Calculated properties

C15 MgCu$_2$(100) contact on orthorhombic Ba$_2$ZnSb$_2$(010) by r²SCAN+rVV10 with HSE06 band edges (remark: this method failed a lab check: a barrier's change between two metals on one substrate) => electron injection barrier 0.191 eV, hole injection barrier 0.424 eV
Fm-3m ZrB12(100) on P-3m1 BaMg2P2(0001) by r²SCAN+rVV10 with HSE06 band edges (remark: this method failed a lab check: a barrier's change between two metals on one substrate) => electron injection barrier 0.202 eV, hole injection barrier 1.55 eV
ZrSi/BAs(110) Schottky junction by r²SCAN with HSE06 band edges (remark: this method failed a lab check: a barrier's change between two contacts on one III–V crystal; this method failed a lab check: a barrier's change between two nitrides or other such compounds on Si or Ge) => electron injection barrier 1.50 eV, hole injection barrier 0.260 eV
interface between Al(111) and MgAl$_2$O$_4$(001) by r²SCAN+rVV10 with HSE06 band edges => electron injection barrier 2.50 eV
Cu/BeTe(001) Schottky junction by r²SCAN with HSE06 band edges (remark: this method failed a lab check: a barrier's change between two contacts on one III–V crystal; this method failed a lab check: a barrier's change between two nitrides or other such compounds on Si or Ge) => electron injection barrier 1.77 eV, hole injection barrier 0.641 eV
hexagonal Co(10-10) contact on orthorhombic Sr$_2$Ge(001) by r²SCAN+rVV10 with HSE06 band edges (remark: this method failed a lab check: a barrier's change between two metals on one substrate) => electron injection barrier 0.425 eV, hole injection barrier 0.358 eV
tetragonal W$_5$Si$_3$(101) contact on α-BiTaO$_4$(010) by r²SCAN+rVV10 with HSE06 band edges (remark: this method failed a lab check: a barrier's change between two metals on one substrate) => electron injection barrier 1.44 eV, hole injection barrier 2.77 eV
Fm-3m Ni(100) on I-42m Cu2ZnGeS4(001) by r²SCAN+rVV10 with HSE06 band edges (remark: this method failed a lab check: a barrier's change between two metals on one substrate) => electron injection barrier 1.00 eV, hole injection barrier 0.661 eV
Fm-3m Pb(110) on Ia-3 Dy2O3(110) by r²SCAN+rVV10 with HSE06 band edges (remark: this method failed a lab check: a barrier's change between two metals on one substrate; 4f levels left out) => electron injection barrier 1.84 eV, hole injection barrier 3.66 eV
bcc Mo(110) contact on orthorhombic NdRhO$_3$(100) by r²SCAN+rVV10 with HSE06 band edges (remark: this method failed a lab check: a barrier's change between two metals on one substrate; 4f levels left out) => electron injection barrier 0.919 eV, hole injection barrier 1.34 eV
Pnnm NiSb2(010) on Cmcm BaCu4S3(010) by r²SCAN+rVV10 with HSE06 band edges (remark: this method failed a lab check: a barrier's change between two metals on one substrate) => electron injection barrier 0.378 eV, hole injection barrier 0.488 eV
fcc Cu(110) contact on cubic Rb$_2$SnCl$_6$(111), lattice match 3 by r²SCAN+rVV10 with HSE06 band edges (remark: this method failed a lab check: a barrier's change between two metals on one substrate) => electron injection barrier 0.197 eV, hole injection barrier 3.58 eV